When the reaction Sc(Me-amd)Cp2* → Sc(cyclo[CCHCHCHCH])(Me-amd)(Cp)* + H* on Al/Sc-terminated Al3Sc(111) precovered with 6.9 H per nm² (2.03 nm² cell, Me-amd: N,N'-dimethylacetamidinate) is calculated with harmonic transition-state theory on optB88-vdW//rev-vdW-DF2 (remark: the same calculation in rev-vdW-DF2 missed its lab check on clean surfaces' barriers; the surface itself rearranges; the search may have missed a lower arrangement of the layer; may be too fast, as any rise to the separated fragments isn't counted), the log10 k_fwd (s⁻¹) at 200 °C is 1.0, the log10 k_fwd (s⁻¹) at 300 °C is 3.0, the log10 k_fwd (s⁻¹) at 400 °C is 4.4 and the log10 of the reactive sticking probability at 300 °C, assuming no blocking by the layer is -6.5.

We ran r²SCAN on a perfect crystal of hcp Ru (minimal cell that admits no slip, under tension along the (11-22) plane normal at 0 K, no transverse strain or shear, positive stress means tension) and found that its normal stress at 18% elongation is 48.2 GPa, its normal stress at 19.5% elongation is 48.4 GPa, its normal stress at 20.25% elongation is 48.3 GPa, its normal stress at 21% elongation is 48.1 GPa, its normal stress at 24% elongation is 46.9 GPa and its normal stress at 27% elongation is 45.2 GPa.

When F atom transfer from adsorbed SiFI3 to the Si-terminated Mo5Si3(110) surface, leaving SiI3* is calculated with r2SCAN+rVV10//rev-vdW-DF2 (remark: not checked against measurements), the reaction energy relative to isolated adsorbed species, without coadsorbate interactions is -1.00 eV.

When the gas-phase dissociative electron attachment e⁻ + NbF4(NEtMe) → NbF3(NEtMe) + F⁻ is calculated with B2GP-PLYP-D3(BJ)//ωB97X-D3(BJ) (remark: not checked against measurements), the thermochemical threshold at 0 K is 1.95 eV.

We ran PBEsol on HSE06 geometries on Mg_Si–Ti_Si in beta-Si3N4 (charge -1, spin 1/2, about C1 symmetry, nucleus: Ti with 4 N at 1.77 to 1.91 Å, part of the defect, 4.59 Å from the atom with the most spin) (remark: transition-metal guests' couplings missed their lab check) and found that its isotropic HFCC of titanium-47 is 0.19 MHz and its A_dip(⁴⁷Ti) (A∥ = A_iso + 2A_dip) is -0.02 MHz.

We ran RPBE//rev-vdW-DF2 on the reaction CH3F* → CH3* + F* on Ni/Si-terminated NiSi(010) (axes b < a < c) (remark: a structure isn't fully relaxed) and found that its transition-state level on the energy profile, with the gas-phase reactant as zero is 0.80 eV.

We ran r²SCAN on a single interstitial Ir atom in a-La2Hf2O7 (defect charge +3, energetically preferred site of each cell, arithmetic mean over cells) (remark: a learned potential made the glass) and found that its Bader charge on the Ir atom is 1.21 e and its net magnetic moment (spin) is 2 Bohr magnetons.

When the band of the O-H stretch of hydrogen-bonded OH bonded to two Al (the higher in wavenumber of 2 such; one mode per cell) at the reacting site after the step O-H* + O-HfCl3* → (O)2HfCl2* + HCl (earlier: HfCl4 binds at O-H and loses Cl as HCl) on hydroxylated α-Al2O3(0001) with a bridging OH density of 15.3 nm⁻² (slab model with a cell area of 1.4 nm²) is calculated with rev-vdW-DF2 (remark: not checked against measurements; the product may have lower forms), the IR band intensity per simulation cell (electric field along the surface normal) is 0.2 km/mol.

We ran r2SCAN+rVV10//rev-vdW-DF2 on the reaction CH3C(CH)NC(CH2)NC(CH2)CH2* → CH3C(C)NC(CH2)NC(CH2)CH2* + H* on Al/Cu-terminated η2-CuAl(001) (axes b < c < a) (remark: the same calculation in rev-vdW-DF2 missed its lab check) and found that its forward activation barrier from the adsorbed reactant is 1.45 eV.

We ran HISS on N on O's site near the interface of amorphous Al2O3 on amorphous InGa3Zn2O8 (5.2 Å into the amorphous Al2O3 from interface 1, at a site bonded to 4 Al) (remark: one site in one model; includes a wider rearrangement of the stack; not converged with the cell's size; the same calculation in HSE06 missed its lab check) and found that its U_eff = E(q+1) + E(q−1) − 2E(q) at q = +4 is -1.24 eV, its U_eff = E(q+1) + E(q−1) − 2E(q) at q = +3 is 1.13 eV, its U_eff = E(q+1) + E(q−1) − 2E(q) at q = +2 is -0.21 eV and its U_eff = E(q+1) + E(q−1) − 2E(q) at q = +1 is -0.01 eV.

When thermal ALD of CuAl2 on Al/Cu-terminated θ-CuAl2(101) from Cu(P(CH3)3)(acac), then AlH3(N(CH3)3) (doses: 10 Pa for 2 s then 100 Pa for 10 s, with 5 s purges, acac: acetylacetonate) is calculated with a mean-field microkinetic model on optB88-vdW//rev-vdW-DF2 (worse than guessing on published processes) (remark: this model missed its lab check; growth from the precursor alone may be false; the precursor already loosens a ligand as it lands; the model has no sink for the precursor's carbon, so any that stays limits growth; saturation is unsure, as dense layers rebuild the surface; the cycles deposit an excess of the co-reactant's metal, with solid Al2O3 favoured; the co-reactant alone keeps depositing its own metal; not yet steady), the net Al atom uptake per ALD cycle at 200 °C is 2300 atoms/nm² and the net Cu atom uptake per ALD cycle at 200 °C is 0.026 atoms/nm².

We ran r²SCAN on a Ga vacancy near the interface of SiO2 on the polar faces of Al0.25Ga0.75N (0.8 Å into the Al0.25Ga0.75N from interface 1, the metal face, (0001), of Al0.25Ga0.75N against SiO2, at a site bonded to 3 N + 1 O) (remark: one site in one model; includes a wider rearrangement of the stack; not converged with the cell's size; the same calculation in HSE06 missed its lab check) and found that its defect transition level (-2/-3) above EV of Al0.25Ga0.75N is 2.23 eV.

When a Cl atom (in C3H9ClSbSiTe; bonded to Sb) of the adsorbed product of the step O-SbCl2* + Te(SiMe3)2 → O-SbCl(Te(SiMe3))* + SiMe3Cl (earlier: SbCl3 binds at O-H and loses Cl as HCl) on (101) face of alpha-cristobalite SiO2 carrying 4.9 hydroxyls per square nanometre as single silanols (coverage = 0.61/nm2) is calculated with r2SCAN on r2SCAN+rVV10 geometries (remark: the product may have lower forms), the ground-state Bader charge of Cl is -0.59 e.

When Er at the In position in bixbyite diindium trioxide (C2-symmetric In site, charge +2) is calculated with HSE06, the nearest-neighbor Er–O distance (2 O atoms) is 2.17 Å, the Er–O bond-stretching force constant (2 nearest O neighbours) is 7.5 eV/Å², the 3rd to 4th shortest Er–O interatomic distance is 2.19 Å, the k_stretch(Er–O) for the 3rd–4th nearest O is 7.4 eV/Å², the Er–O distance (5th to 6th nearest O atoms) is 2.20 Å and the radial spring constant between erbium and the 5th to 6th closest oxygen atoms is 5.7 eV/Å².

We ran ωB97X-D3(BJ) on the TS for the homogeneous vapor-phase exchange of ligands that converts SiH3I and BH3 into SiH4 and BH2I (singlet PES) and found that its Si···I separation in the bond undergoing cleavage is 2.66 Å, its order of the breaking silicon-iodine bond from Mayer analysis is 0.68, its B···H separation in the bond undergoing cleavage is 1.24 Å, its order of the breaking boron-hydrogen bond from Mayer analysis is 0.64, its interatomic distance R(Si-H) of the incipient bond is 1.85 Å and its Mayer bond index for the forming Si-H bond is 0.30.

We ran r²SCAN on Li_Ga–Sn_Ga in beta-Ga2O3 (space group C2/m) (-1 charge state, on the gallium site with 6 oxygen neighbors between 1.94 and 2.07 Å) (remark: such values missed their lab check) and found that its O 1s EB(defective) − EB(pristine) in the initial-state picture for an atom 1.3 Å from the defect centre is -0.78 eV, its O 1s EB(defective) − EB(pristine) in the initial-state picture for an atom 1.6 Å from the defect centre is -0.62 eV, its O 1s EB(defective) − EB(pristine) in the initial-state picture for an atom 2.4 Å from the defect centre is -1.27 eV, its initial-state O 1s core-level binding-energy shift relative to the perfect crystal (single atom 2.6 Å from the defect center, lower value of the 2 inequivalent sites at that distance) is -1.10 eV, its O 1s BE shift vs. defect-free bulk in the initial-state approximation (single atom 2.6 Å from the defect centre, higher-valued of 2 environments at this distance) is 0.07 eV and its O 1s EB(defective) − EB(pristine) in the initial-state picture for an atom 2.7 Å from the defect centre is -0.11 eV.